First-principles data

Q: What does r2SCAN+rVV10//rev-vdW-DF2 give for the reaction Al(acac)Cl2* → Al(acac)Cl* + Cl* on Al/Cu-terminated η2-CuAl(001) (axes b < c < a) (acac: acetylacetonate) (remark: the same calculation in rev-vdW-DF2 missed its lab check; the saddle has no imaginary mode on a rigid slab)?
A: The activation barrier from the adsorbed reactant is 0.08 eV and the energy of the transition state relative to the gas-phase reactant is -2.40 eV.

Q: What does r2SCAN+rVV10//rev-vdW-DF2 give for the surface reaction Al(CH3)ClF* → Al(CH3)Cl* + F* on aluminum-terminated D023-ZrAl3(110) (remark: the same calculation in rev-vdW-DF2 missed its lab check)?
A: The activation barrier from the adsorbed reactant is 0.58 eV and the energy of the transition state relative to the gas-phase reactant is -1.60 eV.

Q: What does RPBE//rev-vdW-DF2 give for the dissociation of adsorbed CH2OH to adsorbed CH2 and OH on Si-terminated HfSi(210) (lattice constants b < c < a)?
A: The activation barrier from the adsorbed reactant is 0.48 eV.

Task: estimate the r2SCAN+rVV10//rev-vdW-DF2 result for CH3NH* dissociation into CH3* and NH* on the Al/Ru-terminated RuAl(110) surface (remark: the same calculation in rev-vdW-DF2 missed its lab check; the slab's lower magnetic state isn't used).
Answer: activation barrier from the adsorbed reactant 1.35 eV

Q: What does rev-vdW-DF2 give for the reaction CH3Br* → CH3* + Br* on Si-terminated Mo5Si3(110) (remark: this method missed its lab check)?
A: The activation barrier from the adsorbed reactant is 0.40 eV and the energy of the transition state relative to the gas-phase reactant is -0.21 eV.

Task: estimate the RPBE//rev-vdW-DF2 result for the reaction Si3H8* → SiH3SiH2* + SiH3* on Ni/Si-terminated NiSi(111) precovered with 1.7 CH2CHCH2 per nm² (1.16 nm² cell) (remark: getting through the layer probably has a higher barrier; the saddle is mainly another motion than the bond's breaking; the reactant is unbound in this method, so this means little).
Answer: activation barrier from the adsorbed reactant 0.71 eV

Task: estimate the RPBE//rev-vdW-DF2 result for the reaction Rh(CH3C(O)CHC(CH2)O)(acac)* → Rh(acac)* + CH3C(O)CHC(CH2)O* on Rh(100) (acac: acetylacetonate) (remark: DFT didn't follow the whole path).
Answer: activation barrier from the adsorbed reactant 1.33 eV

Task: estimate the r2SCAN+rVV10//rev-vdW-DF2 result for the reaction HfH(cyclo[CCHCHCHCH])Cl* → HfH(cyclo[CCHCHCHCH])* + Cl* on Hf/N-terminated HfN(100) (remark: the same calculation in rev-vdW-DF2 missed its lab check).
Answer: activation barrier from the adsorbed reactant 0.99 eV

Q: What does r2SCAN+rVV10//rev-vdW-DF2 give for the reaction Mo((CH3)3CN)2(N(CH3)2)2* → Mo(CH3C(CH2)(CH3)N)((CH3)3CN)(N(CH3)2)2* + H* on Si-terminated tetragonal MoSi2(112) precovered with 4.8 Cl per nm² (periodic surface cell of 1.65 square nanometres) (remark: the same calculation in rev-vdW-DF2 missed its lab check on clean surfaces' barriers; the surface itself rearranges; the layer rearranges into a higher form than its reference, and a lower one may exist)?
A: The activation barrier from the adsorbed reactant is 2.42 eV and the energy of the transition state relative to the gas-phase reactant is 0.13 eV.

Task: estimate the optB88-vdW//rev-vdW-DF2 result for SiCl2OCH(CH3)2* dissociation to SiClOCH(CH3)2* and Cl* on C54-phase TiSi2(131) with mixed Si/Ti termination (indexed with a < b < c) (remark: the same calculation in rev-vdW-DF2 missed its lab check).
Answer: activation barrier from the adsorbed reactant 0.01 eV

Task: estimate the rev-vdW-DF2 result for the reaction Al(C2H5)3* → Al(C2H5)2* + C2H5* on Al-terminated γ-TiAl(110) precovered with 6.6 I per nm² (periodic surface cell of 1.37 square nanometres) (remark: this method missed its lab check on clean surfaces' barriers; the surface itself rearranges; may include a further rebuilding of the surface; only an estimate, as no saddle converged).
Answer: activation barrier from the adsorbed reactant 1.39 eV and energy of the transition state relative to the gas-phase reactant 0.65 eV

Task: estimate the r2SCAN+rVV10//rev-vdW-DF2 result for the reaction SiH2I2* → SiHI2* + H* on Si-terminated tetragonal WSi2(112) precovered with 5.6 I per nm² (1.24 nm² cell) (remark: the same calculation in rev-vdW-DF2 missed its lab check on clean surfaces' barriers; the surface itself rearranges; the layer has a lower arrangement that the search missed; the barrier may be too high, as the path starts above the reactants' lowest state; the layer rearranges into a higher form than its reference, and a lower one may exist; may include a further rebuilding of the surface; a lower path, on which other bonds change too, may exist).
Answer: activation barrier from the adsorbed reactant 2.51 eV